Computed values

Task: estimate the r2SCAN+rVV10 result for cesium palladium chloride (Cs₂PdCl₄) (No. 123) (at 300 K).
Answer: lattice thermal conductivity within one 100 nm grain (a) 0.55 W/(m K), lattice thermal conductivity within one 100 nm grain (b) 0.55 W/(m K) and lattice thermal conductivity within one 100 nm grain (c) 0.74 W/(m K)

Q: What does r²SCAN give for aragonite-type EuCO₃ (at 300 K)?
A: The lattice thermal conductivity within one 100 nm grain (a) is 1.9 W/(m K), the lattice thermal conductivity within one 100 nm grain (b) is 2.2 W/(m K) and the lattice thermal conductivity within one 100 nm grain (c) is 2.0 W/(m K).

Q: What does r²SCAN give for In₂SiO₅ (No. 58) (at 300 K)?
A: The lattice thermal conductivity within one 100 nm grain (a) is 2.9 W/(m K), the lattice thermal conductivity within one 100 nm grain (b) is 4.2 W/(m K) and the lattice thermal conductivity within one 100 nm grain (c) is 4.3 W/(m K).

Q: What does r2SCAN+U give for calcium magnesium vanadium fluoride (CaMg₂VF₈) (No. 65) (at 300 K)?
A: The lattice thermal conductivity within one 100 nm grain (a) is 7.4 W/(m K), the lattice thermal conductivity within one 100 nm grain (b) is 6.2 W/(m K) and the lattice thermal conductivity within one 100 nm grain (c) is 9.3 W/(m K).

Q: What does r2SCAN+rVV10 give for iron tantalum telluride (Fe₂TaTe₃) (No. 11) (at 300 K) (remark: metallic, and in good metals electrons carry most of the heat; the lattice part leaves out scattering by electrons, so may be too high)?
A: The lattice thermal conductivity within one 100 nm grain (a) is 0.79 W/(m K), the lattice thermal conductivity within one 100 nm grain (b) is 2.7 W/(m K) and the lattice thermal conductivity within one 100 nm grain (c) is 1.4 W/(m K).

Task: estimate the r2SCAN+rVV10 result for ScInS3 (P21/m) (at 300 K).
Answer: lattice thermal conductivity within one 100 nm grain (a) 1.2 W/(m K), lattice thermal conductivity within one 100 nm grain (b) 2.5 W/(m K) and lattice thermal conductivity within one 100 nm grain (c) 0.66 W/(m K)

Q: What does r²SCAN give for ZnIrSbO₆ (No. 102) (at 600 K)?
A: The lattice thermal conductivity within one 100 nm grain (a) is 5.5 W/(m K), the lattice thermal conductivity within one 100 nm grain (b) is 5.5 W/(m K) and the lattice thermal conductivity within one 100 nm grain (c) is 6.0 W/(m K).

Q: What does r2SCAN+U give for SrCo₃(P₂O₇)₂ (No. 14) (at 600 K)?
A: The lattice thermal conductivity within one 100 nm grain (a) is 1.7 W/(m K), the lattice thermal conductivity within one 100 nm grain (b) is 1.5 W/(m K) and the lattice thermal conductivity within one 100 nm grain (c) is 1.7 W/(m K).

Q: What does r2SCAN+rVV10 give for copper molybdenum selenide (Cu₂MoSe₄) (No. 121) (at 300 K)?
A: The lattice thermal conductivity within one 100 nm grain (a) is 4.4 W/(m K), the lattice thermal conductivity within one 100 nm grain (b) is 4.4 W/(m K) and the lattice thermal conductivity within one 100 nm grain (c) is 0.73 W/(m K).

Task: estimate the r2SCAN+rVV10 result for ordered MoTe₀.₅Se₀.₅S (No. 156) (at 300 K) (remark: metallic, and in good metals electrons carry most of the heat; the lattice part leaves out scattering by electrons, so may be too high).
Answer: lattice thermal conductivity within one 100 nm grain (a) 25 W/(m K), lattice thermal conductivity within one 100 nm grain (b) 25 W/(m K) and lattice thermal conductivity within one 100 nm grain (c) 0.24 W/(m K)

Q: What does r2SCAN+rVV10 give for AmOBr (No. 129) (at 600 K)?
A: The lattice thermal conductivity within one 100 nm grain (a) is 2.8 W/(m K), the lattice thermal conductivity within one 100 nm grain (b) is 2.8 W/(m K) and the lattice thermal conductivity within one 100 nm grain (c) is 0.36 W/(m K).

Q: What does r²SCAN give for AgTeO₄ (No. 14) (at 300 K)?
A: The lattice thermal conductivity within one 100 nm grain (a) is 4.8 W/(m K), the lattice thermal conductivity within one 100 nm grain (b) is 7.9 W/(m K) and the lattice thermal conductivity within one 100 nm grain (c) is 11 W/(m K).

Q: What does r²SCAN give for FeAl₃ intermetallic (No. 136) (at 300 K)?
A: The lattice thermal conductivity within one 100 nm grain (a) is 6.0 W/(m K), the lattice thermal conductivity within one 100 nm grain (b) is 6.0 W/(m K) and the lattice thermal conductivity within one 100 nm grain (c) is 4.7 W/(m K).

Q: What does r2SCAN+rVV10 give for Sr2MgSbAs (Cmc21) (at 300 K)?
A: The lattice thermal conductivity within one 100 nm grain (a) is 2.7 W/(m K), the lattice thermal conductivity within one 100 nm grain (b) is 1.2 W/(m K) and the lattice thermal conductivity within one 100 nm grain (c) is 1.9 W/(m K).

Task: estimate the r²SCAN result for Ca₃C₃Se (No. 1) (at 600 K).
Answer: lattice thermal conductivity within one 100 nm grain (a) 1.5 W/(m K), lattice thermal conductivity within one 100 nm grain (b) 1.4 W/(m K) and lattice thermal conductivity within one 100 nm grain (c) 1.4 W/(m K)

Task: estimate the r2SCAN+U result for manganese titanium oxide (Mn₂TiO₆) (No. 162) (at 600 K).
Answer: lattice thermal conductivity within one 100 nm grain (a) 6.0 W/(m K), lattice thermal conductivity within one 100 nm grain (b) 6.0 W/(m K) and lattice thermal conductivity within one 100 nm grain (c) 5.2 W/(m K)

Task: estimate the r2SCAN+rVV10 result for ordered Hg₀.₅Zn₀.₅Te (No. 122) (at 300 K).
Answer: lattice thermal conductivity within one 100 nm grain (a) 0.68 W/(m K), lattice thermal conductivity within one 100 nm grain (b) 0.68 W/(m K) and lattice thermal conductivity within one 100 nm grain (c) 0.64 W/(m K)

Task: estimate the r²SCAN result for SiS₂ (No. 33) (at 300 K).
Answer: lattice thermal conductivity within one 100 nm grain (a) 4.8 W/(m K), lattice thermal conductivity within one 100 nm grain (b) 3.5 W/(m K) and lattice thermal conductivity within one 100 nm grain (c) 5.3 W/(m K)

Task: estimate the r²SCAN result for AgSi₂BO₆ (No. 15) (at 300 K).
Answer: lattice thermal conductivity within one 100 nm grain (a) 3.6 W/(m K), lattice thermal conductivity within one 100 nm grain (b) 2.2 W/(m K) and lattice thermal conductivity within one 100 nm grain (c) 5.7 W/(m K)

Q: What does r²SCAN give for sodium chromium selenide (NaCrSe₂) (No. 166) (at 600 K)?
A: The lattice thermal conductivity within one 100 nm grain (a) is 3.6 W/(m K), the lattice thermal conductivity within one 100 nm grain (b) is 3.6 W/(m K) and the lattice thermal conductivity within one 100 nm grain (c) is 1.2 W/(m K).

Q: What does r²SCAN give for Y₃CuSiSe₇ (No. 173) (at 300 K)?
A: The lattice thermal conductivity within one 100 nm grain (a) is 1.1 W/(m K), the lattice thermal conductivity within one 100 nm grain (b) is 1.1 W/(m K) and the lattice thermal conductivity within one 100 nm grain (c) is 1.1 W/(m K).

Q: What does r2SCAN+rVV10 give for Ag₃NbTe₂S₂ (No. 35) (at 300 K)?
A: The lattice thermal conductivity within one 100 nm grain (a) is 1.1 W/(m K), the lattice thermal conductivity within one 100 nm grain (b) is 1.2 W/(m K) and the lattice thermal conductivity within one 100 nm grain (c) is 1.2 W/(m K).

Q: What does r²SCAN give for monoclinic Sr₂CaWO₆ (at 300 K)?
A: The lattice thermal conductivity within one 100 nm grain (a) is 2.0 W/(m K), the lattice thermal conductivity within one 100 nm grain (b) is 1.9 W/(m K) and the lattice thermal conductivity within one 100 nm grain (c) is 2.1 W/(m K).

Task: estimate the r²SCAN result for La3NiInS7 (P63) (at 600 K).
Answer: lattice thermal conductivity within one 100 nm grain (a) 0.56 W/(m K), lattice thermal conductivity within one 100 nm grain (b) 0.56 W/(m K) and lattice thermal conductivity within one 100 nm grain (c) 0.81 W/(m K)